Computed values

orthorhombic RbKAuSb (space group #59)
functional: DD-r²SCANH with spin-orbit coupling
minimum direct energy gap less the fundamental gap with the dielectric-dependent hybrid DD-r²SCANH: 0.00 eV

monoclinic Pb2PtI6 (space group #12)
functional: DD-r²SCANH with spin-orbit coupling
minimum direct energy gap less the fundamental gap with the dielectric-dependent hybrid DD-r²SCANH: 0.21 eV

orthorhombic LiBe(SO4)F (space group #20)
functional: DD-r²SCANH
minimum direct energy gap less the fundamental gap with the dielectric-dependent hybrid DD-r²SCANH: 0.08 eV

LiLaTiO4 (space group I-4)
functional: DD-r²SCANH with spin-orbit coupling
minimum direct energy gap less the fundamental gap with the dielectric-dependent hybrid DD-r²SCANH: 0.11 eV

anti-CdCl2-type Cs2O (space group R-3m)
functional: DD-r²SCANH with spin-orbit coupling
minimum direct energy gap less the fundamental gap with the dielectric-dependent hybrid DD-r²SCANH: 0.60 eV

orthorhombic BeSiO3 (space group #57)
functional: DD-r²SCANH
minimum direct energy gap less the fundamental gap with the dielectric-dependent hybrid DD-r²SCANH: 0.19 eV

tetragonal LaCuOS (space group #129)
functional: DD-r²SCANH with spin-orbit coupling
minimum direct energy gap less the fundamental gap with the dielectric-dependent hybrid DD-r²SCANH: 0.00 eV

rhombohedral PbPtF6 (space group #166)
functional: DD-r²SCANH with spin-orbit coupling
minimum direct energy gap less the fundamental gap with the dielectric-dependent hybrid DD-r²SCANH: 0.26 eV

tetragonal Al4BAs5 (space group #82)
functional: DD-r²SCANH with spin-orbit coupling
minimum direct energy gap less the fundamental gap with the dielectric-dependent hybrid DD-r²SCANH: 0.59 eV

orthorhombic RbLiBeF4 (space group #33)
functional: DD-r²SCANH with spin-orbit coupling
minimum direct energy gap less the fundamental gap with the dielectric-dependent hybrid DD-r²SCANH: 0.00 eV

rhombohedral SrNiF6 (space group #166)
functional: DD-r²SCANH with spin-orbit coupling
minimum direct energy gap less the fundamental gap with the dielectric-dependent hybrid DD-r²SCANH: 0.00 eV

orthorhombic Rb2NaGaAs2 (space group #49)
functional: DD-r²SCANH with spin-orbit coupling
minimum direct energy gap less the fundamental gap with the dielectric-dependent hybrid DD-r²SCANH: 0.09 eV

rhombohedral ordered Cs0.8Rb0.2Br (space group #166)
functional: DD-r²SCANH with spin-orbit coupling
minimum direct energy gap less the fundamental gap with the dielectric-dependent hybrid DD-r²SCANH: 0.00 eV

monoclinic Na2CdSe2 (space group #11)
functional: DD-r²SCANH with spin-orbit coupling
minimum direct energy gap less the fundamental gap with the dielectric-dependent hybrid DD-r²SCANH: 0.00 eV

rhombohedral Sr2YTaO6 (space group #148)
functional: DD-r²SCANH with spin-orbit coupling
minimum direct energy gap less the fundamental gap with the dielectric-dependent hybrid DD-r²SCANH: 0.07 eV

tetragonal SrTaO2N (space group #127)
functional: DD-r²SCANH with spin-orbit coupling
minimum direct energy gap less the fundamental gap with the dielectric-dependent hybrid DD-r²SCANH: 0.00 eV

orthorhombic AcCuMgS3 (space group #63)
functional: DD-r²SCANH with spin-orbit coupling
minimum direct energy gap less the fundamental gap with the dielectric-dependent hybrid DD-r²SCANH: 0.34 eV

rhombohedral Mg3TeO6 (space group #148)
functional: DD-r²SCANH with spin-orbit coupling
minimum direct energy gap less the fundamental gap with the dielectric-dependent hybrid DD-r²SCANH: 0.22 eV

NaHSe (space group Cc)
functional: DD-r²SCANH with spin-orbit coupling
minimum direct energy gap less the fundamental gap with the dielectric-dependent hybrid DD-r²SCANH: 0.00 eV

CuSiB6 (space group Aea2)
functional: DD-r²SCANH with spin-orbit coupling
minimum direct energy gap less the fundamental gap with the dielectric-dependent hybrid DD-r²SCANH: 0.49 eV

monoclinic CaTaBO5 (space group #15)
functional: DD-r²SCANH with spin-orbit coupling
minimum direct energy gap less the fundamental gap with the dielectric-dependent hybrid DD-r²SCANH: 0.04 eV

monoclinic PaOBr3 (space group #12)
functional: DD-r²SCANH with spin-orbit coupling
minimum direct energy gap less the fundamental gap with the dielectric-dependent hybrid DD-r²SCANH: 0.01 eV

trigonal MgGa2S4 (space group #164)
functional: DD-r²SCANH with spin-orbit coupling
minimum direct energy gap less the fundamental gap with the dielectric-dependent hybrid DD-r²SCANH: 0.00 eV

orthorhombic PbICl (space group #62)
functional: DD-r²SCANH with spin-orbit coupling
minimum direct energy gap less the fundamental gap with the dielectric-dependent hybrid DD-r²SCANH: 0.03 eV

NbO2I (space group Pnma)
functional: DD-r²SCANH with spin-orbit coupling
minimum direct energy gap less the fundamental gap with the dielectric-dependent hybrid DD-r²SCANH: 0.18 eV

orthorhombic Bi2GeO5 (space group #36)
functional: DD-r²SCANH with spin-orbit coupling
minimum direct energy gap less the fundamental gap with the dielectric-dependent hybrid DD-r²SCANH: 0.17 eV

tetragonal Na2MgC4 (space group #134)
functional: DD-r²SCANH
minimum direct energy gap less the fundamental gap with the dielectric-dependent hybrid DD-r²SCANH: 0.06 eV

monoclinic Mg(SO3F)2·2H2O (space group #14)
functional: DD-r²SCANH
minimum direct energy gap less the fundamental gap with the dielectric-dependent hybrid DD-r²SCANH: 0.00 eV

monoclinic GaTaO4 (space group #12)
functional: DD-r²SCANH with spin-orbit coupling
minimum direct energy gap less the fundamental gap with the dielectric-dependent hybrid DD-r²SCANH: 0.28 eV

monoclinic LiPO3 (space group #15)
functional: DD-r²SCANH
minimum direct energy gap less the fundamental gap with the dielectric-dependent hybrid DD-r²SCANH: 0.07 eV

tetragonal BaBeF4 (space group #88)
functional: DD-r²SCANH with spin-orbit coupling
minimum direct energy gap less the fundamental gap with the dielectric-dependent hybrid DD-r²SCANH: 0.09 eV

orthorhombic CsBeF3 (space group #36)
functional: DD-r²SCANH with spin-orbit coupling
minimum direct energy gap less the fundamental gap with the dielectric-dependent hybrid DD-r²SCANH: 0.15 eV